YGaB2O6 (R-3); MACE-MPA-0+D3(BJ) (machine-learned potential); bulk modulus: 160 GPa
Sr2ZrIrO6 (C2/m); r²SCAN; bulk modulus: 179 GPa
BaMgGa4 (P6/mmm); PET-OMAD-S (machine-learned potential); bulk modulus: 43 GPa
NiAgIr6 (P4/mmm); HSE06; bulk modulus: 298 GPa
SrSbAsO6 (P-31m); SevenNet-l3i5 (machine-learned potential); bulk modulus: 96 GPa
Rb2TiWN4 (I-4); HSE06 (remark: doubtful: the cell is unstable against strain in DFT); bulk modulus: 57 GPa
Hf4Se3S (C2); PET-OMat-S (machine-learned potential); bulk modulus: 138 GPa
K4CdAs2 (R-3m); PET-OMAD-S+D3(BJ) (machine-learned potential); bulk modulus: 18 GPa